First-principles data

[r²SCAN] orthorhombic Sr6Co(CN2)2N3 (P21212): spacing between the uppermost valence band and the next one of like spin = 0.00 eV
[r²SCAN] tetragonal Sc2ZrInO (P4/mmm): ratio of absorption cross-section to particle volume for a small sphere suspended in water at wavelengths of 400 to 700 nm = 16 μm²/μm³, ratio of absorption cross-section to particle volume for a small sphere suspended in water at wavelengths of 700 to 1350 nm = 5.4 μm²/μm³